DFT results

We ran r2SCAN on an O atom (bonded to 4 Zn at 1.95 to 2.03 Å) in amorphous indium gallium zinc oxide with an atomic ratio of In:Ga:Zn = 1:1:2 (defect-free, quenched sample 8) (remark: such values missed their lab check; a learned potential made the glass) and found that its quadrupole coupling C_Q of ¹⁷O is -1.84 MHz and its field-gradient asymmetry η is 0.46. When an O atom (bonded to 1 In and 3 Zn; 3.95 Å from the defect) at interstitial H (charge -1; as a hydroxyl; nearest metals Zn at 2.7 Å, In at 2.7 Å, Zn at 2.8 Å, Zn at 3.1 Å and Zn at 3.1 Å) in indium zinc oxide (amorphous, 1 In per 2 Zn) is calculated with HSE06 on r2SCAN geometries (remark: such values missed their lab check; a learned potential made the glass; it may ionize in a larger cell; metals trap two of the electrons, and in HSE06 such forms are almost never as stable as charge +1; includes a lasting rearrangement of the glass), the quadrupole coupling C_Q of ¹⁷O is -2.00 MHz.